First-principles data

Formula & Symmetry & Theory & Result \\
\hline
B2 TiRe (211) & - & PBEsol & specific surface energy 3.2 J m-2 \\
Sc2Si2S7 & C2 & r2SCAN & heat of formation -1.3 eV per atom \\
AcSBr & Pnma & r2SCAN+rVV10 & heat of formation -2.5 eV per atom \\
TaOI2 (100) & C2/m & r2SCAN+rVV10 & specific surface energy 0.1 J m-2 \\